[r²SCAN+rVV10 and r²SCAN] SnBS3 (space group P21/c): strongest infrared line = 697 cm-1, strongest infrared line's intensity = 499 km/mol, total infrared intensity = 1851 km/mol, highest polar longitudinal frequency = 724 cm-1
[r²SCAN+rVV10] C6H9N3S3 (space group P6_3/m) (remark: without LO-TO splitting): top optical phonon = 3136 cm⁻¹